Formula & Space group & Theory & Calculated energy gap [eV] \\
\hline
KRhP₄O₁₂ & C2/m, monoclinic & HSE06 & 4.06 \\
Li₃LaI₆ & C2, monoclinic & HSE06 & 4.05 \\
LiLaMo₂O₈ & I-4, tetragonal & HSE06 & 4.99 \\
NiMnSe4 & P2/m & HSE06 & 0.00 \\
Nb₃V₈Ru & R3m, rhombohedral & r2SCAN & 0.00 \\
TlCu₃S₂ & C2/m, monoclinic & r2SCAN & 0.55 \\
CuCdPtO4 & Imma & r²SCAN+U & 1.53 \\
Cs₃NaU₃S₈ & R-3m, rhombohedral & r²SCAN+rVV10 & 0.52 \\
Rb₂Hg₃Te₂ & C2/m, monoclinic & HSE06 & 0.65 \\
Mg₂PdAu₄Zn & P4/mmm, tetragonal & r2SCAN & 0.00 \\
CoTe₂O₅ & Pbcn, orthorhombic & HSE06 & 3.15 \\
SrEuAmNbO₆ & P-1, triclinic & r2SCAN & 0.08 \\
CdRh₂S₄ & Fd-3m, cubic & HSE06 & 1.94 \\
KZnVCl₆ & C2/c, monoclinic & HSE06 & 3.02 \\
Sc₂MgSn & P4/mmm, tetragonal & r2SCAN & 0.00 \\
Ba₃WP₄ & Pbca, orthorhombic & HSE06 & 1.40 \\